Calculated properties

SrPtGe3 [I4mm, No. 107] was studied in PET-OMat-S (machine-learned potential), where its mean atomic volume equals 21.1 Å3/atom.
Within optB86b-vdW, Pb substituting for Ga in BaIrGa2 [P6_3/mmc, No. 194] (1 in every 16 substituted) (remark: doubtful: it includes the strain energy of another functional's geometry) is found to have an energy of substitution of 0.68 eV.
Within LDA, a neutral N interstitial in UPd5Al2 [Fmmm] (32-atom cell) is found to have an electronic density of states near the Fermi level (within about 0.4 eV) of 1.097 states/eV per atom, a DOS spin polarization near E_F of 65.73 %, a total spin moment per cell of 6.504 μB and a maximum spin magnetic moment on a single atom of 1.708 μB.
Ni substituting for Ga (site 2 of 2) in CdGa4O7 [C2/c, No. 15] (1 in every 8 substituted) was studied in HSE06, where its calculated widest gap in the density of states around E_F equals 3.104 eV, its calculated HOMO-LUMO energy gap ΔE_HL equals 3.104 eV, its total spin moment per cell equals 3 μB and its maximum spin magnetic moment on a single atom equals 2.064 μB.
Within HSE06, Sr2ScO3F(100) surface [P4/nmm, No. 129] (film 4.0 angstroms in thickness) is found to have an ionisation energy of 5.56 eV.
Ba3Pd3GaSi2Ge6 [Fmm2, No. 42] was studied in PET-OMAD-S (machine-learned potential), where its mean atomic volume equals 20.8 Å3/atom.
Pb substituting for Mn in L10 MnPd [P4/mmm] (1 in 16) was studied in r2SCAN, where its a-axis lattice constant equals 2.895 Å, its unit-cell parameter c equals 3.614 Å, its mean dopant-site bond length (CN = 12) equals 2.849 Å and its ΔV/V (per-atom volumes) equals 1.792 %.
Within TASK, Fr2CuF5 [P4/mmm, No. 123] is found to have an electronic density of states near the Fermi level (within about 0.4 eV) of 0.281 states/eV per atom, a DOS spin polarization near E_F of 48.56 % and a maximum spin magnetic moment on a single atom of 1.000 μB.
Within HSE06, LiMgWPd9 [I4/mmm, No. 139] is found to have a formation energy of -0.36 eV/atom.
YAuSi [P6_3mc, No. 186] was studied in HSE06 (remark: doubtful: it includes the strain energy of another functional's geometry), where its formation energy equals -0.91 eV/atom.
Within r²SCAN+rVV10, Zn substituting for Tl (site 2 of 2) in dithallium oxide (Tl2O) [R-3m, No. 166] (1 in every 16 substituted) is found to have a calculated widest gap in the density of states around E_F of 0.591 eV and a calculated HOMO-LUMO energy gap ΔE_HL of 0.000 eV.
Within r2SCAN, Hf3Si [I4/mmm, No. 139] is found to have an a-axis lattice constant of 4.130 Å, a unit-cell parameter c of 9.140 Å, a ρ_calc of 12.01 g cm⁻³, a ⟨d_NN⟩ of 2.920 Å and a minimum atomic pair distance r_min of 2.920 Å.
Within GAM, Zr6RuIn(10-10) surface [R-3, No. 148] (film 4.7 angstroms in thickness) is found to have an electronic density of states near the Fermi level (within about 0.2 eV) of 1.253 states/eV per atom.
The neutral O interstitial in BaCuN [P-1, No. 2] (vs. pure elements, 36 atoms/cell) was studied in HSE06, where its formation energy E_f equals -0.87 eV.
Within r2SCAN, neutral antisite Hf on the Pt sublattice in HfPtNiZn [I-4m2, No. 119] (vs. pure elements, 32 atoms/cell) is found to have a formation energy E_f of 3.17 eV.
Pt4Ni5 [I4/mmm] was studied in HSEsol (remark: doubtful: the cells may be in different spin or electronic states, so their differences needn't come from the stated change), where its electronic density of states near the Fermi level (within about 0.2 eV) equals 0.432 states/eV per atom, its DOS spin polarization near E_F equals -51.66 % and its maximum spin magnetic moment on a single atom equals 1.172 μB.
Within PBEsol, BaIrIn2(110) surface [Cmcm, No. 63] (film 8.2 angstroms in thickness) is found to have an electronic density of states near the Fermi level (within about 0.2 eV) of 0.773 states/eV per atom.
Zr2Co2Sn [Cmmm, No. 65] was studied in WC, where its electronic density of states near the Fermi level (within about 0.2 eV) equals 0.841 states/eV per atom.
Within PBEsol+DMFT, LaCrFeP2 [I-4m2, No. 119] is found to have a max. long-lived d moment (PM state) of 1.214 μB and a highest instantaneous on-site magnetic moment of the d electrons of 2.266 μB.
UCuGe(11-20) surface [P-6m2, No. 187] (film 8.2 angstroms in thickness) was studied in LDA, where its surface energy per unit area equals 1.90 J m-2.
BaGd2PdO5(101) surface [P4/mbm, No. 127] (film 4.4 angstroms in thickness) was studied in HSE06, where its magnetic moment per atom equals 1.56 μB per atom.
Within PBEsol, Pd substituting for Pt in Fe3Pt [Pm-3n, No. 223] (1 in every 8 substituted) is found to have an a-axis lattice constant of 4.654 Å, a mean dopant-site bond length (CN = 12) of 2.603 Å and a ΔV/V (per-atom volumes) of -0.110 %.
Within r2SCAN, CrFe2AlB4 [Pmmm, No. 47] is found to have an electronic density of states near the Fermi level (within about 0.4 eV) of 0.345 states/eV per atom, a DOS spin polarization near E_F of 14.07 % and a maximum spin magnetic moment on a single atom of 1.546 μB.
V3Mn(110) surface [Fm-3m, No. 225] (film 4.1 angstroms in thickness) was studied in BLYP, where its electronic density of states near the Fermi level (within about 0.2 eV) equals 1.256 states/eV per atom.
Within PET-OMat-S (machine-learned potential), Si substituting for Ga (site 1 of 3) in Ga3AlN3P [Pm, No. 6] (1 in every 12 substituted) is found to have an energy of substitution of -0.36 eV.
A neutral Pt self-interstitial in Sr6RhPt [P-31c, No. 163] (vs. pure elements, 32 atoms/cell) was studied in PET-OMAD-S (machine-learned potential), where its formation energy E_f equals -1.08 eV.
Within r2SCAN, a (10-10) film of TaCrGe (about 12 Å thick (on the ordered crystal's own axes), with W for the outermost Ta) (remark: doubtful) is found to have a workfunction of 4.60 eV.
V2AlN [P6_3/mmc, No. 194] was studied in r2SCAN, where its mean atomic volume equals 11.5 Å3/atom.
Neutral antisite Y on the Pt sublattice (5-fold site) in Y2TiPt3Al4 [P-4m2, No. 115] (vs. pure elements, 30 atoms/cell) was studied in optB88-vdW (remark: doubtful: it includes the strain energy of another functional's geometry), where its formation energy E_f equals 4.68 eV.
Ni substituting for V in Zr2TiVN4 [R3m] (1 in 4) was studied in r2SCAN (remark: doubtful: the cells may differ in a second way, such as a distortion that only some of them made, so their differences needn't come from the stated change), where its energy of substitution equals 2.86 eV.
In substituting for Sn (site 1 of 3) in Ir5Sn7 [I4mm, No. 107] (1 in every 21 substituted) was studied in PBEsol, where its electronic density of states near the Fermi level (within about 0.4 eV) equals 0.401 states/eV per atom.
Within rev-vdW-DF2, a neutral Nb self-interstitial in NbAgIn2 [P4/mmm, No. 123] (vs. pure elements, 32 atoms/cell) (remark: doubtful: it includes the strain energy of another functional's geometry) is found to have a formation energy E_f of 4.56 eV.